{"compound": "the reactant complex of the gas-phase oxidative addition Rh(CH2CHCH2)(CO) + CH3CH2I → Rh(CH2CHCH2)(C2H5)I(CO)", "system": "singlet", "method": "r2SCAN-D4//ωB97X-D3(BJ)", "remark": "not checked against measurements", "relative enthalpy ΔH at 298 K (isolated reactants taken as zero) [kJ/mol]": -109.5}
{"compound": "the reactant complex of the gas-phase oxidative addition Co(CO)3 + HI → CoHI(CO)3", "system": "doublet", "method": "r2SCAN-D4//ωB97X-D3(BJ)", "remark": "not checked against measurements", "relative enthalpy ΔH at 298 K (isolated reactants taken as zero) [kJ/mol]": -53.5}
{"compound": "intermediate of the gas-phase reaction Al(CH3CH(CH3)O)(CH3)2 + Si(NH2)4 → Al(CH3)2(NH2) + Si(NH2)3(OCH(CH3)2)", "system": "singlet, with both the old and the new bonds; second reactant: a molecular model of an amino group; surface modeled: silicon nitride", "method": "PBE0-D3(BJ)//ωB97X-D3(BJ)", "remark": "not checked against measurements", "relative enthalpy ΔH at 298 K (isolated reactants taken as zero) [kJ/mol]": -87.1}
{"compound": "the reactant complex of the gas-phase reaction MoO2Cl2 + C6H5OH → MoO(OC6H5)(OH)Cl2", "system": "singlet; second reactant: a molecular model of a phenolic hydroxyl; surface modeled: an oxidised carbon mask, or a resist", "method": "r2SCAN-D4//ωB97X-D3(BJ)", "remark": "not checked against measurements", "relative enthalpy ΔH at 298 K (isolated reactants taken as zero) [kJ/mol]": -28.7}
{"compound": "pre-abstraction complex for MoOF₄ + H → MoOF₃ + HF (gas phase)", "system": "spin-1/2 state", "method": "ωB97M-V//ωB97X-D3(BJ)", "remark": "not checked against measurements", "relative enthalpy ΔH at 298 K (isolated reactants taken as zero) [kJ/mol]": 0.8}
{"compound": "exit-channel complex of the gas-phase IrF₆ + AlCl₃ → IrClF₅ + AlCl₂F ligand exchange", "system": "quartet PES", "method": "r2SCAN-D4//ωB97X-D3(BJ)", "remark": "not checked against measurements; strong spin-orbit coupling is left out", "relative enthalpy ΔH at 298 K (isolated reactants taken as zero) [kJ/mol]": -134.1}
{"compound": "the reactant complex of the gas-phase addition MoO2I2 + NH3 → MoO(NH2)(OH)I2", "system": "singlet", "method": "PW6B95-D3(BJ)//ωB97X-D3(BJ)", "remark": "not checked against measurements", "relative enthalpy ΔH at 298 K (isolated reactants taken as zero) [kJ/mol]": -56.6}
{"compound": "an intermediate of the gas-phase ligand exchange RuCl2(CO)3 + AlH3 → RuHCl(CO)3 + AlH2Cl", "system": "singlet, with both the old and the new bonds", "method": "PBE0-D3(BJ)//ωB97X-D3(BJ)", "remark": "not checked against measurements", "relative enthalpy ΔH at 298 K (isolated reactants taken as zero) [kJ/mol]": -241.7}
{"compound": "an intermediate of the gas-phase protolysis Mo(CH2CHCH2)Cp(CO)2 + HCl → MoCpCl(CO)2 + CH3CHCH2", "system": "singlet, whose only reacting bonds are the old Mo-C and the new H-C", "method": "r2SCAN-D4//ωB97X-D3(BJ)", "remark": "not checked against measurements", "relative enthalpy ΔH at 298 K (isolated reactants taken as zero) [kJ/mol]": 86.9}
{"compound": "pre-reaction complex of the gas-phase protolysis TiBr₄ + (CH₃)₃CNH₂ → Ti((CH₃)₃CNH)Br₃ + HBr", "system": "spin singlet", "method": "ωB97M-V//ωB97X-D3(BJ)", "remark": "not checked against measurements", "relative enthalpy ΔH at 298 K (isolated reactants taken as zero) [kJ/mol]": -62.3}
{"compound": "PtCl₂(CO)₂···SiH₂ reactant complex on the gas-phase insertion pathway to Pt(SiH₂Cl)Cl(CO)₂", "system": "spin singlet", "method": "ωB97M-V//ωB97X-D3(BJ)", "remark": "not checked against measurements", "relative enthalpy ΔH at 298 K (isolated reactants taken as zero) [kJ/mol]": -66.0}
{"compound": "association complex formed by Al(CH₃)₃ and AlI₃ in the gas phase before they exchange ligands to yield Al(CH₃)₂I and Al(CH₃)I₂", "system": "spin singlet", "method": "r2SCAN-D4//ωB97X-D3(BJ)", "remark": "not checked against measurements", "relative enthalpy ΔH at 298 K (isolated reactants taken as zero) [kJ/mol]": -40.6}
{"compound": "the reactant complex of the gas-phase reaction Al(CH3)3 + SiH3OSiOSiH3 → Al(Si(CH3)(OSiH3)2)(CH3)2", "system": "singlet; second reactant: a molecular model of a twofold Si, which is a silylene; surface modeled: silica", "method": "r2SCAN-D4//ωB97X-D3(BJ)", "remark": "not checked against measurements", "relative enthalpy ΔH at 298 K (isolated reactants taken as zero) [kJ/mol]": -68.9}
{"compound": "entrance-channel complex of the gas-phase Al(CH₃)₃ + c-(NHSiH₂NHSiH₂) → Al(NHSiH₂NHSiH₂CH₃)(CH₃)₂ reaction", "system": "singlet; second reactant: a molecular model of a silazane ring of two Si; surface modeled: silicon nitride", "method": "PW6B95-D3(BJ)//ωB97X-D3(BJ)", "remark": "not checked against measurements; a structure keeps a stray imaginary mode", "relative enthalpy ΔH at 298 K (isolated reactants taken as zero) [kJ/mol]": -85.7}
{"compound": "prereactive complex in the gas-phase abstraction reaction of ZrCl₄ with CH₃ forming ZrCl₃ and CH₃Cl", "system": "spin-1/2 state", "method": "PW6B95-D3(BJ)//ωB97X-D3(BJ)", "remark": "not checked against measurements", "relative enthalpy ΔH at 298 K (isolated reactants taken as zero) [kJ/mol]": -19.6}
{"compound": "complex formed between Mo(CO)₅ and Si(NH₂)₄ prior to their gas-phase reaction to MoH(NHSi(NH₂)₃)(CO)₅", "system": "singlet; second reactant: a molecular model of an amino group; surface modeled: silicon nitride", "method": "ωB97M-V//ωB97X-D3(BJ)", "remark": "not checked against measurements", "relative enthalpy ΔH at 298 K (isolated reactants taken as zero) [kJ/mol]": -122.2}